r²SCAN+rVV10 on r²SCAN geometries run on CH3-functionalized amorphous SiO2 (4.1 Si-CH3 per nm²), one impact of a neutral 35 eV Ar atom, incident along the normal, on a line that passes 0.98 Å from H 1.2 Å above the top and 1.54 Å from H 1.4 Å above the top, slab at 0 K, at the moment of the greatest force on the projectile (remark: not checked against measurements; one trajectory, not a mean; a learned potential made the glass) finished: potential energy (relative to the slab at rest and the projectile far away) = 10.75 eV
r²SCAN molecular dynamics run on chlorinated monoclinic HfO2(-111) with 2.3 terminal and 6.9 bridging Cl per nm², one impact of a neutral 25 eV Ar atom, incident along the surface normal, impact point 0.1 Å from the centre of the widest gap among the topmost atoms, path 0.14 Å from O at 0.6 Å below the top and 1.89 Å from Hf at 0.1 Å below the top, substrate at 0 K, depths relative to the highest host atom, positive downward (remark: the total energy wasn't well conserved; one trajectory, not a mean) finished: kinetic energy of the slab (at 305.7 fs) = 6.72 eV, kinetic energy of the slab (at 515.7 fs) = 6.42 eV